- CrW5N6 [#156], neutral missing tungsten atom (site 5 of 5), 48-atom cell: SOGGA11 electronic DOS in a window of about ±0.4 eV centered on the Fermi energy 0.606 states/eV per atom, spin polarization ratio near the Fermi energy 5.52 %, maximum site-projected spin moment 1.527 Bohr magnetons
- ZrSe3 [#11], iridium substituting for selenium (site 3 of 3), 1 in 24: rVV10 electronic DOS in a window of about ±0.4 eV centered on the Fermi energy 0.257 states/eV per atom, spin polarization ratio near the Fermi energy -12.89 %, total spin magnetic moment of the cell 0.951 Bohr magnetons, maximum site-projected spin moment 0.612 Bohr magnetons
- Al3Ga2N3P2 [#160], magnesium substituting for aluminum (next to 1 N), 1 in 12: GGA-PBEsol electronic DOS in a window of about ±0.4 eV centered on the Fermi energy 0.119 states/eV per atom
- Nb3Se4 [#176], rhodium substituting for niobium, 8.33% Rh: HSE06 hybrid DFT electronic DOS in a window of about ±0.4 eV centered on the Fermi energy 0.246 states/eV per atom
- CuRbF3 [#65], barium substituting for rubidium, 1 in 6: r2SCAN+SOC electronic DOS in a window of about ±0.4 eV centered on the Fermi energy 0.377 states/eV per atom
- CoPdO2 delafossite, rhodium substituting for palladium, 25% Rh: r2SCAN meta-GGA electronic DOS in a window of about ±0.4 eV centered on the Fermi energy 0.324 states/eV per atom
- Ni13Au3 [Amm2]: GGA-PBEsol electronic DOS in a window of about ±0.4 eV centered on the Fermi energy 1.486 states/eV per atom, maximum site-projected spin moment 0.664 Bohr magnetons
- Ir3LuB2 [#191], neutral missing boron atom, 36-atom cell: r2SCAN meta-GGA electronic DOS in a window of about ±0.4 eV centered on the Fermi energy 0.330 states/eV per atom
- PdPtTi2 [#65]: r2SCAN meta-GGA electronic DOS in a window of about ±0.4 eV centered on the Fermi energy 1.054 states/eV per atom
- Sn2Au5Sb2 [#12], neutral tin antisite on the antimony site, 27-atom cell: GAM electronic DOS in a window of about ±0.4 eV centered on the Fermi energy 0.397 states/eV per atom
- Ag5IrSc6 [#12], neutral iridium antisite on the silver site (site 2 of 3), 36-atom cell: r2SCAN+rVV10 electronic DOS in a window of about ±0.4 eV centered on the Fermi energy 0.698 states/eV per atom
- CaRh3O4 [Pm-3n], neutral O vacancy, 32-atom cell: HSE06 hybrid DFT (remark: doubtful: the average over energy may be far from the value at the Fermi level itself, and can even change the other way) electronic DOS in a window of about ±0.4 eV centered on the Fermi energy 0.451 states/eV per atom
- In2Rh3Y3 [#193], neutral indium antisite on the rhodium site, 32-atom cell: HSE06 hybrid DFT electronic DOS in a window of about ±0.4 eV centered on the Fermi energy 0.506 states/eV per atom
- Al3Cu2Co2 [#8], neutral aluminum antisite on the cobalt site (13-fold site), 35-atom cell: r2SCAN meta-GGA electronic DOS in a window of about ±0.4 eV centered on the Fermi energy 0.389 states/eV per atom, spin polarization ratio near the Fermi energy -33.29 %, maximum site-projected spin moment 1.462 Bohr magnetons
- Ga2Zn6Y [#123], titanium substituting for yttrium, 1 in 4: r2SCAN+SOC electronic DOS in a window of about ±0.4 eV centered on the Fermi energy 0.272 states/eV per atom
- Ti2FeCoSb2 [R3m]: GGA-PBEsol electronic DOS in a window of about ±0.4 eV centered on the Fermi energy 0.976 states/eV per atom, spin polarization ratio near the Fermi energy -27.55 %, maximum site-projected spin moment 0.751 Bohr magnetons
- Zn7Cu2La3 [#12], nickel substituting for copper, 1 in 6: HISS electronic DOS in a window of about ±0.4 eV centered on the Fermi energy 0.492 states/eV per atom
- TaV3CrRh [Pm]: GGA-PBEsol electronic DOS in a window of about ±0.4 eV centered on the Fermi energy 0.765 states/eV per atom, enthalpy of mixing ΔH_mix from the Cmmm end members V4CrRh and Ta4CrRh 30.87 meV atom⁻¹
- ordered SrTa0.5Nb0.5O3 [#123], neutral interstitial tantalum, 30-atom cell: HSE06 hybrid DFT electronic DOS in a window of about ±0.4 eV centered on the Fermi energy 0.214 states/eV per atom
- TiV5Sn2 [P-4m2], Al substituting for Sn, 1 in 8: r2SCAN meta-GGA electronic DOS in a window of about ±0.4 eV centered on the Fermi energy 1.302 states/eV per atom
- Al2Cr2V3 [#166]: rVV10 electronic DOS in a window of about ±0.4 eV centered on the Fermi energy 1.004 states/eV per atom, spin polarization ratio near the Fermi energy 5.76 %, maximum site-projected spin moment 1.034 Bohr magnetons
- In3NAsSb [Imm2], Cd substituting for In (site 1 of 3), 1 in 15: GGA-PBEsol (remark: doubtful: it relaxed to a cell whose proportions differ from the given one's by over 8%) electronic DOS in a window of about ±0.4 eV centered on the Fermi energy 0.170 states/eV per atom
- Cu2RhSc [#123], iron substituting for rhodium, 1 in 8: r2SCAN meta-GGA electronic DOS in a window of about ±0.4 eV centered on the Fermi energy 0.223 states/eV per atom
- Ba4TaRu3O12 [R-3m]: r2SCAN meta-GGA electronic DOS in a window of about ±0.4 eV centered on the Fermi energy 0.293 states/eV per atom, spin polarization ratio near the Fermi energy -73.56 %, maximum site-projected spin moment 0.679 Bohr magnetons
- ordered Hf0.25Zr0.25Ti0.5N [#123]: r2SCAN meta-GGA electronic DOS in a window of about ±0.4 eV centered on the Fermi energy 0.431 states/eV per atom
- LaFe [R-3m]: r2SCAN meta-GGA electronic DOS in a window of about ±0.4 eV centered on the Fermi energy 1.069 states/eV per atom, spin polarization ratio near the Fermi energy -35.78 %, maximum site-projected spin moment 2.655 Bohr magnetons
- Zn10Ag2La [#2]: r2SCAN meta-GGA (remark: doubtful) electronic DOS in a window of about ±0.4 eV centered on the Fermi energy 0.360 states/eV per atom
- Hf2Si [#140]: DFT-LDA electronic DOS in a window of about ±0.4 eV centered on the Fermi energy 0.477 states/eV per atom
- Ti2V3Fe [R-3m]: r2SCAN+rVV10 electronic DOS in a window of about ±0.4 eV centered on the Fermi energy 0.996 states/eV per atom
- BiCuAu5 [#123], silver substituting for bismuth, 1 in 4: MS-PBEl electronic DOS in a window of about ±0.4 eV centered on the Fermi energy 0.337 states/eV per atom
- IrMgP [#14]: HSE12s electronic DOS in a window of about ±0.4 eV centered on the Fermi energy 0.134 states/eV per atom
- La2Ni2GeSi [P-6m2]: optPBE-vdW electronic DOS in a window of about ±0.4 eV centered on the Fermi energy 0.938 states/eV per atom